[r2SCAN+rVV10] TiBr4 on an otherwise clean Ru(0001) surface, molecularly adsorbed at 0.99 per nm² (remark: partly dissociated, with a bond stretched by over 18%): deformation energy of the surface = 0.25 eV, deformation energy of the adsorbate = 4.13 eV, interaction energy of the deformed adsorbate and surface = -8.80 eV, nonlocal dispersion term of the adsorption energy = -1.02 eV, zero-point energy change on adsorption = 0.00 eV, highest harmonic wavenumber of the adsorbate = 284 cm-1
[r2SCAN+rVV10] SiH4 over fluorinated rutile GeO2(110) bearing F at 5.6 nm⁻² in terminal and 5.6 nm⁻² in bridging sites, molecularly adsorbed at 0.93 per nm²: deformation energy of the surface = 0.00 eV, deformation energy of the adsorbate = 0.00 eV, interaction energy of the deformed adsorbate and surface = -0.19 eV, nonlocal dispersion term of the adsorption energy = -0.13 eV, zero-point energy change on adsorption = 0.04 eV, highest harmonic wavenumber of the adsorbate = 2254 cm-1
[r2SCAN+rVV10] ZrCp(NMe2)3 adsorbed on bare monoclinic HfO2(-111), coverage 0.76 per nm², intact: deformation energy of the surface = 1.48 eV, deformation energy of the adsorbate = 2.84 eV, interaction energy of the deformed adsorbate and surface = -7.47 eV, nonlocal dispersion term of the adsorption energy = -1.24 eV
[r2SCAN+rVV10] H2Se on a suspended single layer of MoS2, molecularly adsorbed at 0.72 per nm²: deformation energy of the surface = 0.00 eV, deformation energy of the adsorbate = 0.00 eV, interaction energy of the deformed adsorbate and surface = -0.19 eV, nonlocal dispersion term of the adsorption energy = -0.13 eV, zero-point energy change on adsorption = 0.02 eV, highest harmonic wavenumber of the adsorbate = 2418 cm-1
[r2SCAN+rVV10] atomic oxygen on an amorphous InGaZnO4 surface with 6.9 OH groups per nm², 0.86/nm² coverage (remark: one small patch, and a learned potential made the glass; the surface is metastable, as it has a lower form; a bond of the surface opens): deformation energy of the surface = 1.44 eV, interaction energy of the deformed adsorbate and surface = -3.72 eV, nonlocal dispersion term of the adsorption energy = -0.09 eV, zero-point energy change on adsorption = 0.09 eV, highest harmonic wavenumber of the adsorbate = 864 cm-1
[r2SCAN+rVV10] ZnEt2 adsorbed on hydroxylated wurtzite ZnO(0001), with 5.6 bridging OH per nm², coverage 0.92 per nm², intact (remark: the slab has an unscreened polarization field; at best metastable, as a reacted form is lower in r2SCAN+rVV10; a bond of the surface opens): deformation energy of the surface = 1.58 eV, deformation energy of the adsorbate = 1.43 eV, interaction energy of the deformed adsorbate and surface = -4.60 eV, nonlocal dispersion term of the adsorption energy = -0.53 eV
[r2SCAN+rVV10] W(CO)6/a-SiO2 (dried surface, strained exposed Si, 1.4 free OH nm⁻²), molecularly adsorbed at 0.69 per nm² (remark: one small patch, and a learned potential made the glass; the surface is metastable, as it has a lower form): deformation energy of the surface = 0.02 eV, deformation energy of the adsorbate = 0.05 eV, interaction energy of the deformed adsorbate and surface = -0.75 eV, nonlocal dispersion term of the adsorption energy = -0.51 eV
[r2SCAN+rVV10] ZrCp2Cl2 adsorbed on hydroxylated α-Al2O3(0001), with 15.3 bridging OH per nm², coverage 0.73 per nm², intact: deformation energy of the surface = 0.07 eV, deformation energy of the adsorbate = 0.02 eV, interaction energy of the deformed adsorbate and surface = -1.11 eV, nonlocal dispersion term of the adsorption energy = -0.54 eV
[r2SCAN+rVV10] NH3 on OH-terminated Si(111), all top-layer Si dangling bonds capped by OH, molecularly adsorbed at 0.87 per nm² (remark: an idealized termination): deformation energy of the surface = 0.19 eV, deformation energy of the adsorbate = 0.00 eV, interaction energy of the deformed adsorbate and surface = -0.93 eV, nonlocal dispersion term of the adsorption energy = -0.11 eV, zero-point energy change on adsorption = 0.11 eV, highest harmonic wavenumber of the adsorbate = 3591 cm-1
[r2SCAN+rVV10] SiHCl3 adsorbed on bare anatase TiO2(101), coverage 0.86 per nm², intact (remark: at best metastable, as a reacted form is lower in r2SCAN+rVV10): deformation energy of the surface = 0.03 eV, deformation energy of the adsorbate = 0.02 eV, interaction energy of the deformed adsorbate and surface = -0.77 eV, nonlocal dispersion term of the adsorption energy = -0.35 eV, zero-point energy change on adsorption = 0.02 eV, highest harmonic wavenumber of the adsorbate = 2343 cm-1
[r2SCAN+rVV10] HNMe2 adsorbed on hydroxylated hexagonal La2O3(0001), with 10.0 OH per nm², coverage 0.83 per nm², intact (remark: one of several forms of this termination; the surface is metastable, as it has a lower form; a bond of the surface opens): deformation energy of the surface = 0.19 eV, deformation energy of the adsorbate = 0.02 eV, interaction energy of the deformed adsorbate and surface = -1.06 eV, nonlocal dispersion term of the adsorption energy = -0.32 eV
[r2SCAN+rVV10] CH3F adsorption complex on fully NH-terminated TiN(111), the NH sitting in the following N layer positions, molecularly adsorbed at 1.08 per nm² (remark: an idealized termination): deformation energy of the surface = 0.02 eV, deformation energy of the adsorbate = 0.00 eV, interaction energy of the deformed adsorbate and surface = -0.23 eV, nonlocal dispersion term of the adsorption energy = -0.13 eV, zero-point energy change on adsorption = 0.02 eV, highest harmonic wavenumber of the adsorbate = 3112 cm-1
[r2SCAN+rVV10] HBr adsorbed on 4H-SiC(0001) with monolayer H termination of the top Si atoms, molecularly adsorbed at 1.02 per nm²: deformation energy of the surface = 0.00 eV, deformation energy of the adsorbate = 0.00 eV, interaction energy of the deformed adsorbate and surface = -0.13 eV, nonlocal dispersion term of the adsorption energy = -0.09 eV, zero-point energy change on adsorption = 0.02 eV, highest harmonic wavenumber of the adsorbate = 2548 cm-1
[r2SCAN+rVV10] AlMe2Cl adsorbed on GaN(0001), with three F for every four top Ga atoms, coverage 0.95 per nm², intact (remark: the slab has an unscreened polarization field; at best metastable, as a reacted form is lower in r2SCAN+rVV10; a bond of the surface opens): deformation energy of the surface = 2.28 eV, deformation energy of the adsorbate = 2.70 eV, interaction energy of the deformed adsorbate and surface = -8.25 eV, nonlocal dispersion term of the adsorption energy = -0.41 eV
[r2SCAN+rVV10] PH3 on Mo(110) precovered with 0.5 ML O in threefold hollow sites, (2×1) cell, molecularly adsorbed at 0.89 per nm²: deformation energy of the surface = 0.20 eV, deformation energy of the adsorbate = 0.08 eV, interaction energy of the deformed adsorbate and surface = -1.44 eV, nonlocal dispersion term of the adsorption energy = -0.25 eV, zero-point energy change on adsorption = 0.10 eV, highest harmonic wavenumber of the adsorbate = 2451 cm-1
[r2SCAN+rVV10] Ni(acac)2 on clean Cu(111), molecularly adsorbed at 0.67 per nm²: deformation energy of the surface = 0.03 eV, deformation energy of the adsorbate = 0.15 eV, interaction energy of the deformed adsorbate and surface = -2.06 eV, nonlocal dispersion term of the adsorption energy = -1.10 eV
[r2SCAN+rVV10] SiHCl3 on a Ge(100)-(2×1) slab whose dimer atoms each carry one Cl, molecularly adsorbed at 0.78 per nm²: deformation energy of the surface = 0.00 eV, deformation energy of the adsorbate = 0.00 eV, interaction energy of the deformed adsorbate and surface = -0.27 eV, nonlocal dispersion term of the adsorption energy = -0.20 eV, zero-point energy change on adsorption = 0.01 eV, highest harmonic wavenumber of the adsorbate = 2327 cm-1
[r2SCAN+rVV10] Ta(NMe2)5 adsorbed on β-Si3N4(0001) with 6.0 OH and 6.0 NH per nm², molecularly adsorbed at 0.67 per nm² (remark: the surface is metastable, as it has a lower form; at best metastable, as a reacted form is lower in r2SCAN+rVV10): deformation energy of the surface = 0.37 eV, deformation energy of the adsorbate = 0.37 eV, interaction energy of the deformed adsorbate and surface = -1.62 eV, nonlocal dispersion term of the adsorption energy = -0.66 eV
[r2SCAN+rVV10] BMe3 adsorbed on bare NiSi(010), in the setting Pnma, whose b is the shortest axis, molecularly adsorbed at 0.89 per nm² (remark: the thin slab distorts; the surface is metastable, as it has a lower form): deformation energy of the surface = 0.16 eV, deformation energy of the adsorbate = 1.40 eV, interaction energy of the deformed adsorbate and surface = -2.22 eV, nonlocal dispersion term of the adsorption energy = -0.46 eV
[r2SCAN+rVV10] GeH4/fluorinated β-Ga2O3(010) (F_t 2.9 nm⁻², F_br 8.7 nm⁻²), molecularly adsorbed at 0.73 per nm² (remark: the surface is metastable, as it has a lower form): deformation energy of the surface = 0.21 eV, deformation energy of the adsorbate = 0.10 eV, interaction energy of the deformed adsorbate and surface = -0.97 eV, nonlocal dispersion term of the adsorption energy = -0.18 eV, zero-point energy change on adsorption = 0.06 eV, highest harmonic wavenumber of the adsorbate = 2237 cm-1
[r2SCAN+rVV10] AlMe2Cl adsorbed on the bare Au(111) surface, molecularly adsorbed at 0.86 per nm² (remark: the real surface's reconstruction is left out): deformation energy of the surface = 0.02 eV, deformation energy of the adsorbate = 0.52 eV, interaction energy of the deformed adsorbate and surface = -1.63 eV, nonlocal dispersion term of the adsorption energy = -0.52 eV
[r2SCAN+rVV10] H2S on the pristine bixbyite Y2O3 (111) surface, molecularly adsorbed at 0.52 per nm² (remark: at best metastable, as a reacted form is lower in r2SCAN+rVV10): deformation energy of the surface = 0.02 eV, deformation energy of the adsorbate = 0.01 eV, interaction energy of the deformed adsorbate and surface = -0.45 eV, nonlocal dispersion term of the adsorption energy = -0.12 eV, zero-point energy change on adsorption = 0.06 eV, highest harmonic wavenumber of the adsorbate = 2519 cm-1
[r2SCAN+rVV10] O3 on Si0.5Ge0.5(100) whose Si–Ge dimers carry OH on Si and H on Ge, alternating sides along the row, molecularly adsorbed at 0.82 per nm² (remark: the gap nearly closes, so it's sensitive to the cell and method; one random arrangement of the alloy; at best metastable, as a reacted form is lower in r2SCAN+rVV10; a bond of the surface opens): deformation energy of the surface = 3.05 eV, deformation energy of the adsorbate = 2.06 eV, interaction energy of the deformed adsorbate and surface = -6.30 eV, nonlocal dispersion term of the adsorption energy = -0.18 eV, zero-point energy change on adsorption = 0.04 eV, highest harmonic wavenumber of the adsorbate = 882 cm-1
[r2SCAN+rVV10] acetone adsorbed on Ir(111), with a quarter layer of O in fcc hollows (2×2), molecularly adsorbed at 0.98 per nm²: deformation energy of the surface = 0.08 eV, deformation energy of the adsorbate = 0.11 eV, interaction energy of the deformed adsorbate and surface = -1.34 eV, nonlocal dispersion term of the adsorption energy = -0.39 eV